DFT results

interstitial H in a stack of amorphous Al2O3 between Pt(111) electrodes (8.7 Å from the electrode's outer plane at interface 1, in the amorphous Al2O3, 9.9×10¹³ per cm²) was studied in HSE06 (remark: one site in one model; includes a wider rearrangement of the stack; a lone defect's would differ; run without spin; only one void was searched; not checked against measurements), where its E_f(EF,electrode) relative to molecular H2 equals 0.26 eV. Within r2SCAN, La on Hf's site in a stack of monoclinic HfO2(010) between Pt(111) electrodes (distance 2.3 Å to the electrode's outermost atomic plane, interface 1, bonds to 7 O, 9.4×10¹³ cm⁻²) (remark: one site in one model; includes another atom's leaving its site; not checked against measurements) is found to have a formation energy for an electron chemical potential equal to the electrode Fermi level, using double-hcp La and hcp Hf as elemental references of 0.03 eV. Within HSE06, La in place of Si in the a-SiO2 stack between Ru(0001) electrodes, with an added 1.1 O/nm² (site in the amorphous SiO2 film with 4 O bonds, 8.6 Å from the electrode's outermost plane at interface 1, 10.5×10¹³ cm⁻²) (remark: one site in one model; a lone defect's would differ; includes a false magnetism of the electrode; far spins add noise; a hybrid's energy for a metal is a doubtful reference; not checked against measurements) is found to have a formation energy at the electrode's Fermi level (against double hcp La and Si) of 0.62 eV. Within r2SCAN, an N vacancy in a stack of orthorhombic Hf0.5Zr0.5O2 between TiN(111) electrodes with 5.6 more O per nm² (N = 6.3×10¹³ cm⁻², inside the electrode at 1.1 Å from interface 1, first shell of 6 Ti) (remark: one site in one model; not checked against measurements) is found to have an E_f(EF,electrode) relative to molecular N2 of 3.59 eV. Within r2SCAN, N on O's site in a stack of amorphous Al2O3 between Mo(110) electrodes with 6.2 more O per nm² (site in the amorphous Al2O3 film with 3 Al bonds, 9.0 Å from the electrode's outermost plane at interface 1, 8.9×10¹³ cm⁻²) (remark: one site in one model; a lone defect's would differ; not checked against measurements) is found to have an E_form (EF = electrode Fermi level, μ referenced to molecular N2 and O2) of 3.92 eV. Within r2SCAN, oxygen vacancy in TaN(001)/amorphous Al2O3/TaN(001) capacitor stack with 4.8 nm⁻² of additional oxygen (site in the amorphous Al2O3 film with 3 Al bonds, 3.7 Å from the electrode's outermost plane at interface 2, 8.0×10¹³ cm⁻²) (remark: one site in one model; includes a wider rearrangement of the stack; not checked against measurements) is found to have an E_f(EF,electrode) relative to molecular O2 of 6.01 eV, a reaction energy for O scavenging from this site by the electrode, interstitial incorporation in its interior (negative = exothermic) of 5.02 eV and a segregation energy of this site's O to the nearer interface (negative = segregation favored) of 2.77 eV. H_i in the Mo(110)/a-SiO2/Mo(110) stack with 1.8 excess O per nm² (electrode side of interface 1, 3.8 Å from the interface, 8.9×10¹³ /cm²) was studied in r2SCAN (remark: one site in one model; includes a wider rearrangement of the stack; not checked against measurements), where its E_f(EF,electrode) relative to molecular H2 equals 0.38 eV. Within r2SCAN, N on O's site in a stack of amorphous Al2O3 between W(110) electrodes (1.4 Å from the electrode's outer plane at interface 1, at a site bonded to 1 Al + 3 W, 8.8×10¹³ per cm²) (remark: one site in one model; not checked against measurements) is found to have an E_form (EF = electrode Fermi level, μ referenced to molecular N2 and O2) of 2.11 eV.